With r²SCAN, we obtain for a (21-30)-oriented surface of ClPZn (space group P6₃/mmc) (remark: may be polar) a surface energy σ of 0.47 J/m2. With r²SCAN, we obtain for a (001)-oriented surface of AgNb₃ (space group Cmmm) a surface energy σ of 1.54 J/m2. With r²SCAN, we obtain for the (331) surface of LiTl2CoF6 (space group Fm-3m) a surface energy σ of 0.29 J/m2. Calculations on a (0001)-oriented surface of Fe₁₆MnSi₈Ti₇ (space group R3m) with r²SCAN yield a surface energy σ of 2.61 J/m2. Calculations on a (111)-oriented surface of AlLaZn₁₀ (space group I4₁/amd) with r²SCAN yield a surface energy σ of 1.16 J/m2. Calculations on a (011)-oriented surface of Cs₂NiTe₂ (space group Pnnm) (no spin) with r2SCAN+rVV10 yield a surface energy σ of 0.33 J/m2. Calculations on a (101)-oriented surface of AgO₄PtRh (space group Imma) with r²SCAN (remark: may be polar) yield a surface energy σ of 1.37 J/m2. Calculations on the (011) surface of LaRhPdSn2 (space group P21/m) with r²SCAN yield a surface energy σ of 1.14 J/m2. With r²SCAN, we obtain for the (11-20) surface of RuB (space group P-6m2) a surface energy σ of 3.12 J/m2. Calculations on a (11-20)-oriented surface of BeF₆Si (space group R-3) with r²SCAN yield a surface energy σ of 0.42 J/m2. With r²SCAN, we obtain for a (011)-oriented surface of BiCsSn (space group Imm2) (remark: may be polar) a surface energy σ of 0.17 J/m2. Calculations on the (100) surface of MgAs2 (space group I4122) with r²SCAN yield a surface energy σ of 0.69 J/m2. Calculations on a (312)-oriented surface of AlNb₆Ta (space group I4/mmm) with r²SCAN yield a surface energy σ of 2.48 J/m2. Calculations on the (210) surface of double perovskite Sr2AlTaO6 (space group Fm-3m) with r²SCAN yield a surface energy σ of 1.58 J/m2. With r²SCAN, we obtain for the (100) surface of Nb4Ga2C (space group Fd-3m) a surface energy σ of 2.53 J/m2. Calculations on a (211)-oriented surface of Pu2C3-type C₃Th₂ with r²SCAN yield a surface energy σ of 1.50 J/m2. With r2SCAN+rVV10, we obtain for a (011)-oriented surface of AgBiO₂ (space group Pca2₁) a surface energy σ of 0.71 J/m2. Calculations on the (11-20) surface of BaSeO3 (space group R3m) with r²SCAN yield a surface energy σ of 0.25 J/m2. With r2SCAN+rVV10, we obtain for a (001)-oriented surface of InRh₃S₆ (space group I4₁/amd) a surface energy σ of 0.74 J/m2. With r²SCAN, we obtain for the (110) surface of InAl3P4 (space group I-42m) a surface energy σ of 0.96 J/m2. Calculations on a (02-21)-oriented surface of HfO₆Pb₂Ti (space group R3m) with r²SCAN yield a surface energy σ of 0.99 J/m2. Calculations on a (11-22)-oriented surface of N₂TiZn (space group P3m1) with PBEsol yield a surface energy σ of 1.62 J/m2. Calculations on the (311) surface of SbBr4 (space group P-43m) with r2SCAN+rVV10 yield a surface energy σ of 0.10 J/m2. With r²SCAN, we obtain for a (01-12)-oriented surface of Mo₃O₁₂Rb₂Te (space group R3) a surface energy σ of 0.31 J/m2. Calculations on the (210) surface of PbSn2O6 (space group Pbcn) with r²SCAN yield a surface energy σ of 1.35 J/m2. Calculations on the (11-20) surface of LiNbO3-type ZnSnO3 (space group R3c) with r²SCAN yield a surface energy σ of 1.57 J/m2. Calculations on a (110)-oriented surface of BiRhSe (space group P2₁3) with r2SCAN+rVV10 yield a surface energy σ of 1.30 J/m2. With r²SCAN, we obtain for a (001)-oriented surface of B₂Fe₅Si (space group I4/mcm) a surface energy σ of 2.30 J/m2. Calculations on the (211) surface of CaAu4Zn2 (space group I4/mmm) with r²SCAN yield a surface energy σ of 0.84 J/m2. Calculations on a (010)-oriented surface of As₂Cd₃HgIn₂S₄ (space group Pm) with r²SCAN yield a surface energy σ of 0.45 J/m2. Calculations on a (110)-oriented surface of Al₂Ge₃Os₃ (space group P-4n2) with r²SCAN (remark: may be polar) yield a surface energy σ of 2.16 J/m2. Calculations on the (011) surface of Ta2MoTcNi2B4 (space group Pmm2) (no spin) with r²SCAN yield a surface energy σ of 3.43 J/m2.